Computed values

the gas-phase protolysis Ti(OH)2F2 + H2O → Ti(OH)3F + HF by ωB97M-V//ωB97X-D3(BJ) (remark: this method missed its lab check on activation energies; the saddle lies below the separated products) → activation enthalpy at 298 K relative to the separated reactants on the singlet surface 29.1 kJ mol⁻¹
the gas-phase ligand exchange CoCl2 + SiH2I2 → CoClI + SiH2ClI by PBE0-D3(BJ)//ωB97X-D3(BJ) (remark: not checked against measurements) → 298 K activation enthalpy along the spin-quartet route from the free reactants 0.2 kJ mol⁻¹